At the HISS level, a •N≡Ga3 center near the interface of Al2SiO5 on GaN(0001) (1.1 Å into the GaN from interface 2, the N face, (000-1), of GaN against Al2SiO5, total charge 0, reaction: N• + H2 → N-H + H) (remark: one path at one site in one model; the start was held apart, and is no minimum; the released atom ends up bonded, not free; not checked against measurements) shows an energy of the initial state relative to the neutral dangling bond alone and H2 in the gas of 0.68 eV.

At the HSE06 level, a Si DB backed by three Si atoms near the Si(001)/HfSiO4 interface (0.6 Å into the Si from interface 1, the upper (001) face of Si against HfSiO4, total charge 0, reaction: Si• + H2 → Si-H + H) (remark: one path at one site in one model; the released atom ends up bonded, not free; this method missed its lab check) shows an energy of the initial state relative to the neutral dangling bond alone and H2 in the gas of 0.14 eV, an energy of the transition state relative to the neutral dangling bond alone and H2 in the gas of 1.21 eV and a reaction energy from separated reactants to separated products of 1.11 eV.

At the r²SCAN level, a Si dangling bond (backed by three Si, a centre of the Pb family) near the interface of SiO2 on (001) silicon (model 2) (1.1 Å into the Si from interface 1, total charge 0, reaction: Si• + H2 → Si-H + H) (remark: one path at one site in one model; the released atom ends up bonded, not free; the same calculation in HSE06 missed its lab check) shows an energy of the initial state relative to the neutral dangling bond alone and H2 in the gas of 0.14 eV, an energy of the transition state relative to the neutral dangling bond alone and H2 in the gas of 0.97 eV and a reaction energy from separated reactants to separated products of 1.31 eV.

According to HSE06, a Ge dangling bond backed by two Ge atoms and one Si atom near the interface of SiO2 on Si0.25Ge0.75(001) at its own lattice constant (0.5 Å into the Si0.25Ge0.75 from interface 2, total charge 0, reaction: Ge• + H2 → Ge-H + H) (remark: one path at one site in one model; the released atom ends up bonded, not free; the reactants have a lower arrangement; this method missed its lab check) has an energy of the initial state relative to the neutral dangling bond alone and H2 in the gas of 0.70 eV.

At the r²SCAN+rVV10 level, a Si3≡C• dangling bond near the SiO2/4H-SiC(11-20) interface (0.8 Å into the 4H-SiC from interface 1, total charge 0, reaction: C• + H2 → C-H + H) (remark: one path at one site in one model; the same calculation in HSE06 missed its lab check) shows an energy of the initial state relative to the neutral dangling bond alone and H2 in the gas of 0.11 eV, an energy of the transition state relative to the neutral dangling bond alone and H2 in the gas of 0.45 eV, an energy of the final state relative to the neutral dangling bond alone and H2 in the gas of 0.07 eV and a reaction energy from separated reactants to separated products of 0.21 eV.

At the RPBE level, a dangling bond on a Ge atom bound to three Si atoms in the vicinity of the unstrained Si0.75Ge0.25(001)–SiO2 interface (0.5 Å into the Si0.75Ge0.25 from interface 2, total charge 0, reaction: Ge• + H2 → Ge-H + H) (remark: one path at one site in one model; the released atom ends up bonded, not free; the reactants have a lower arrangement; the same calculation in HSE06 missed its lab check) shows an energy of the initial state relative to the neutral dangling bond alone and H2 in the gas of 1.06 eV.

At the RPBE level, a Ge DB backed by three Ge atoms near the Ge(001)/GeO2 interface (0.9 Å into the Ge from interface 1, total charge 0, reaction: Ge• + H2 → Ge-H + H) (remark: one path at one site in one model; not checked against measurements) shows an energy of the initial state relative to the neutral dangling bond alone and H2 in the gas of 0.36 eV, an energy of the transition state relative to the neutral dangling bond alone and H2 in the gas of 2.07 eV and a reaction energy from separated reactants to separated products of 1.85 eV.

At the HISS level, a near-interface Ge dangling bond with two Si and one Ge back-bonds at SiO2 on strain-relaxed Si0.5Ge0.5(001) (0.5 Å into the Si0.5Ge0.5 from interface 2, total charge 0, reaction: Ge• + H2 → Ge-H + H) (remark: one path at one site in one model; the released atom ends up bonded, not free; the reactants have a lower arrangement; the same calculation in HSE06 missed its lab check) shows an energy of the initial state relative to the neutral dangling bond alone and H2 in the gas of 0.75 eV.

According to r²SCAN+rVV10, a silicon dangling bond back-bonded to three nitrogen atoms near the interface of Si3N4 on polar GaN faces (5.1 Å into the amorphous Si3N4 from interface 2, the N face, (000-1), of GaN against Si3N4, total charge 0, reaction: Si• + H2 → Si-H + H) (remark: one path at one site in one model; not checked against measurements) has an energy of the initial state relative to the neutral dangling bond alone and H2 in the gas of 0.25 eV, an energy of the transition state relative to the neutral dangling bond alone and H2 in the gas of 0.64 eV, an energy of the final state relative to the neutral dangling bond alone and H2 in the gas of 0.52 eV and a reaction energy from separated reactants to separated products of 0.61 eV.

At the HISS level, an Si2=N• dangling bond near the Si3N4/polar Al0.25Ga0.75N interfaces (4.8 Å into the amorphous Si3N4 from interface 2, the N face, (000-1), of Al0.25Ga0.75N against Si3N4, total charge 0, reaction: N• + H2 → N-H + H) (remark: one path at one site in one model; not checked against measurements) shows an energy of the initial state relative to the neutral dangling bond alone and H2 in the gas of 0.41 eV, an energy of the transition state relative to the neutral dangling bond alone and H2 in the gas of 0.58 eV, an energy of the final state relative to the neutral dangling bond alone and H2 in the gas of -0.04 eV and a reaction energy from separated reactants to separated products of -0.28 eV.

At the HISS level, an N DB with three Ga back bonds near the SiO2/GaN interfaces on the polar faces (0.8 Å into the GaN from interface 2, the N face, (000-1), of GaN against SiO2, total charge 0, reaction: N• + H2 → N-H + H) (remark: one path at one site in one model; not checked against measurements) shows an energy of the initial state relative to the neutral dangling bond alone and H2 in the gas of -0.01 eV, an energy of the final state relative to the neutral dangling bond alone and H2 in the gas of -0.50 eV and a reaction energy from separated reactants to separated products of -0.50 eV.

According to r²SCAN+rVV10, an As_2O≡Ga• centre near the interface of Al2O3 on Ga-terminated GaAs(001) (0.5 Å into the GaAs from interface 2, the lower cation-terminated (001) face of GaAs against Al2O3, total charge 0, reaction: Ga• + H2 → Ga-H + H) (remark: one path at one site in one model; the released atom ends up bonded, not free; not checked against measurements) has an energy of the initial state relative to the neutral dangling bond alone and H2 in the gas of 0.16 eV, an energy of the transition state relative to the neutral dangling bond alone and H2 in the gas of 0.76 eV, an energy of the final state relative to the neutral dangling bond alone and H2 in the gas of 0.26 eV and a reaction energy from separated reactants to separated products of 1.36 eV.